compound & space group & method & density of states N(E) averaged over approximately EF ± 0.4 eV [states/eV per atom] \\
\hline
cubic MoCr4Pt & F-43m & BEEF-vdW & 1.007 \\
cubic Au4Al & P213 & r²SCAN & 0.250 \\